{"formula": "antipolar orthorhombic (Pbca) Hf0.5Zr0.5O2 with Ta on 6.25% of the cation sites and N on 3.12% of the anion sites", "case": "stress-free, one quasi-random Hf15Zr15Ta2O62N2 cell", "xc": "PBEsol", "remark": "not checked against measurements", "relative energy with respect to the ferroelectric Pca2_1 phase [meV per formula unit]": -12.4}
{"formula": "Ge (Fd-3m) doped with 1.56 at.% substitutional Tl (6.8×10²⁰ cm⁻³)", "case": "periodic charge-neutral doping, pristine r2SCAN lattice constants, SOC not included, using the L-valley conduction band edge", "xc": "TASK on r²SCAN geometries", "remark": "the same calculation in HSE06 missed its lab check", "shift of the absorption edge to higher energy [eV]": 0.524, "optical effective mass of the valence-band holes [m₀]": 0.270, "Drude plasma frequency [eV]": 1.87}